Calculated properties

SrPdAuGa2 in P4/nmm by r2SCAN meta-GGA -> volume-normalized absorption cross section of a small nanosphere in water (400–700 nm) 30 μm²/μm³, volume-normalized absorption cross section of a small nanosphere in water (700–1350 nm) 3.9 μm²/μm³
monoclinic K$_2$AgUCl$_8$ (potassium silver uranium chloride) in P2/m, No. 10 by r²SCAN+U -> N$_V$ (300 K) 3.3e+20 cm^-3, separation of the two highest valence bands in the VBM spin channel 0.12 eV, E$_{VBM}$ − E$_{VBM}$(opposite spin) 0.01 eV